Simulation summary

antiperovskite Sr3SnO (Pm-3m) / HSE06 with spin-orbit coupling / narrowing of HSE06's band gap by spin-orbit coupling 0.16 eV
Bi2SbTe3 (P-3m1) / HSE06 with spin-orbit coupling / narrowing of HSE06's band gap by spin-orbit coupling 0.00 eV